According to r2SCAN, Li3LaSb2 (space group #164) has a cell volume per atom of 23.3 Å^3/atom.

At the r2SCAN level, VCoSi (space group #62) shows a shear modulus of elasticity of 122 GPa and a modulus of elasticity in tension of 302 GPa.

At the r2SCAN level, TbRhAs (space group #62) shows a shear modulus of elasticity of 67 GPa and a modulus of elasticity in tension of 173 GPa.

According to r²SCAN+rVV10, Bi3SbS6 (space group #26) has a bulk modulus of 35 GPa.